{"formula": "Ti2Ni5Cu", "sg": "I4/mmm", "xc": "r2SCAN meta-GGA", "Ti-3d N(EF) per eV per Ti atom": 2.10, "Ni-3d N(EF) per eV per Ni atom": 0.59, "Cu-3d N(EF) per eV per Cu atom": 0.34}
{"formula": "La5Sn3P", "sg": "P63/mcm", "xc": "r2SCAN meta-GGA", "La-5d N(EF) per eV per La atom": 0.18, "La-4f N(EF) per eV per La atom": 0.011, "Sn-5s N(EF) per eV per Sn atom": 0.003, "Sn-5p N(EF) per eV per Sn atom": 0.053, "P-3p N(EF) per eV per P atom": 0.019}
{"formula": "ScCu5Au6", "sg": "Cmmm, no. 65", "xc": "r2SCAN meta-GGA", "Sc-3d N(EF) per eV per Sc atom": 0.92, "Cu-3d N(EF) per eV per Cu atom": 0.11, "Au-5d N(EF) per eV per Au atom": 0.10}
{"formula": "LaEuPd2As2", "sg": "P-3m1, no. 164", "xc": "r2SCAN meta-GGA", "As-4p N(EF) per eV per As atom": 0.26}
{"formula": "LiPdAl2", "sg": "Fm-3m, no. 225", "xc": "r2SCAN meta-GGA", "Pd-4d N(EF) per eV per Pd atom": 0.11, "Al-3p N(EF) per eV per Al atom": 0.30}
{"formula": "Sc3NiRu2Ga3", "sg": "P-62m, no. 189", "xc": "r2SCAN meta-GGA", "Sc-3d N(EF) per eV per Sc atom": 0.67, "Ni-3d N(EF) per eV per Ni atom": 0.47, "Ru-4d N(EF) per eV per Ru atom": 0.69, "Ga-4s N(EF) per eV per Ga atom": 0.043, "Ga-4p N(EF) per eV per Ga atom": 0.56}
{"formula": "BaAgGa11", "sg": "C2/m, no. 12", "xc": "r2SCAN meta-GGA", "Ba-5d N(EF) per eV per Ba atom": 0.30, "Ag-4d N(EF) per eV per Ag atom": 0.066, "Ga-4s N(EF) per eV per Ga atom": 0.099, "Ga-4p N(EF) per eV per Ga atom": 0.25}
{"formula": "Ag5Zn6Al", "sg": "C2/m, no. 12", "xc": "r2SCAN meta-GGA", "Ag-4d N(EF) per eV per Ag atom": 0.036, "Zn-3d N(EF) per eV per Zn atom": 0.006, "Al-3p N(EF) per eV per Al atom": 0.40}
{"formula": "MnNi3Cu4", "sg": "C2/m, no. 12", "xc": "r2SCAN meta-GGA", "Mn-3d N(EF) per eV per Mn atom": 0.31, "Ni-3d N(EF) per eV per Ni atom": 0.80, "Cu-3d N(EF) per eV per Cu atom": 0.14}
{"formula": "ordered Ta2Ga0.5Al0.5", "sg": "P4/mcc, no. 124", "xc": "r2SCAN meta-GGA", "Ta-5d N(EF) per eV per Ta atom": 0.67, "Ga-4s N(EF) per eV per Ga atom": 0.007, "Ga-4p N(EF) per eV per Ga atom": 0.096, "Al-3p N(EF) per eV per Al atom": 0.093}
{"formula": "KAmW4O12", "sg": "P4/mmm, no. 123", "xc": "r²SCAN+U", "Am-6d N(EF) per eV per Am atom": 0.024, "Am-5f N(EF) per eV per Am atom": 0.78, "W-5d N(EF) per eV per W atom": 0.46, "O-2p N(EF) per eV per O atom": 0.045}
{"formula": "KMo3Te3", "sg": "P63/m, no. 176", "xc": "r²SCAN+rVV10", "Mo-4d N(EF) per eV per Mo atom": 0.23, "Te-5s N(EF) per eV per Te atom": 0.001, "Te-5p N(EF) per eV per Te atom": 0.044}
{"formula": "Ni2RhGe", "sg": "P4/mmm, no. 123", "xc": "r2SCAN meta-GGA", "Ni-3d N(EF) per eV per Ni atom": 0.50, "Rh-4d N(EF) per eV per Rh atom": 0.60, "Ge-4s N(EF) per eV per Ge atom": 0.12, "Ge-4p N(EF) per eV per Ge atom": 0.080}
{"formula": "Zr5Sb3S", "sg": "P63/mcm", "xc": "r2SCAN meta-GGA", "Zr-4d N(EF) per eV per Zr atom": 0.76, "Sb-5s N(EF) per eV per Sb atom": 0.014, "Sb-5p N(EF) per eV per Sb atom": 0.097, "S-3p N(EF) per eV per S atom": 0.081}
{"formula": "Rb2IrBrCl5", "sg": "I4mm, no. 107", "xc": "r²SCAN+rVV10", "Ir-5d N(EF) per eV per Ir atom": 3.31, "Br-4p N(EF) per eV per Br atom": 0.50, "Cl-3p N(EF) per eV per Cl atom": 0.41}
{"formula": "Pd2TiTe3", "sg": "P21/m, no. 11", "xc": "r²SCAN+rVV10", "Pd-4d N(EF) per eV per Pd atom": 0.57, "Ti-3d N(EF) per eV per Ti atom": 0.77, "Te-5s N(EF) per eV per Te atom": 0.010, "Te-5p N(EF) per eV per Te atom": 0.66}
{"formula": "La2YMgO", "sg": "P4/mmm, no. 123", "xc": "r²SCAN+rVV10", "La-5d N(EF) per eV per La atom": 1.25, "La-4f N(EF) per eV per La atom": 0.11, "Y-4d N(EF) per eV per Y atom": 0.93, "O-2p N(EF) per eV per O atom": 0.041}
{"formula": "Rh2PtAl", "sg": "Cmmm", "xc": "r2SCAN meta-GGA", "Rh-4d N(EF) per eV per Rh atom": 0.81, "Pt-5d N(EF) per eV per Pt atom": 0.75, "Al-3p N(EF) per eV per Al atom": 0.18}
{"formula": "SrNi2Ga3", "sg": "Cmcm, no. 63", "xc": "r2SCAN meta-GGA", "Sr-4d N(EF) per eV per Sr atom": 0.46, "Ni-3d N(EF) per eV per Ni atom": 0.59, "Ga-4s N(EF) per eV per Ga atom": 0.029, "Ga-4p N(EF) per eV per Ga atom": 0.36}
{"formula": "Ba2Zn2F9", "sg": "Pnma, no. 62", "xc": "r2SCAN meta-GGA", "Ba-5d N(EF) per eV per Ba atom": 0.009, "Zn-3d N(EF) per eV per Zn atom": 0.56, "F-2p N(EF) per eV per F atom": 0.28}
{"formula": "ordered Zr3In0.5Ga0.5", "sg": "Pm-3, no. 200", "xc": "r2SCAN meta-GGA", "Zr-4d N(EF) per eV per Zr atom": 1.19, "In-5s N(EF) per eV per In atom": 0.032, "In-5p N(EF) per eV per In atom": 0.35, "Ga-4s N(EF) per eV per Ga atom": 0.034, "Ga-4p N(EF) per eV per Ga atom": 0.33}
{"formula": "HfVCu2Ge4", "sg": "P4mm, no. 99", "xc": "r2SCAN meta-GGA", "Hf-5d N(EF) per eV per Hf atom": 0.32, "V-3d N(EF) per eV per V atom": 0.69, "Cu-3d N(EF) per eV per Cu atom": 0.050, "Ge-4s N(EF) per eV per Ge atom": 0.010, "Ge-4p N(EF) per eV per Ge atom": 0.10}
{"formula": "NbW3Mo2", "sg": "Imma, no. 74", "xc": "r2SCAN meta-GGA", "Nb-4d N(EF) per eV per Nb atom": 0.36, "W-5d N(EF) per eV per W atom": 0.31, "Mo-4d N(EF) per eV per Mo atom": 0.33}
{"formula": "Ca3Pt2Al2", "sg": "Pbcm, no. 57", "xc": "r2SCAN meta-GGA", "Ca-3d N(EF) per eV per Ca atom": 0.26, "Pt-5d N(EF) per eV per Pt atom": 0.15, "Al-3p N(EF) per eV per Al atom": 0.69}